LaIn3 (space group Pm-3m); r2SCAN; conduction-electron mean free path at room temperature 7.721 nm
kotulskite (palladium monotelluride); PBEsol (remark: doubtful); conduction-electron mean free path at room temperature 5.576 nm
B2 MgY (space group Pm-3m); PBEsol; conduction-electron mean free path at room temperature 2.666 nm
L12 Pt3Sn (space group Pm-3m), at 4 GPa; PBEsol; conduction-electron mean free path at room temperature 6.832 nm
beryllium (space group P6$_3$/mmc, #194); PBEsol; conduction-electron mean free path at room temperature 60.91 nm